Computed values

gaseous Ga(NH2)2, name: diamidogallium | binary-encounter-Bethe (BEB) theory on G0W0 levels//ωB97X-D3(BJ) (remark: this method missed its lab check) | total electron-impact ionization cross section at the peak: 9.05 Å²
gaseous PhCF3, name: trifluoromethylbenzene | binary-encounter-Bethe (BEB) theory on G0W0 levels//ωB97X-D3(BJ) (remark: this method missed its lab check) | total electron-impact ionization cross section at the peak: 17.7 Å²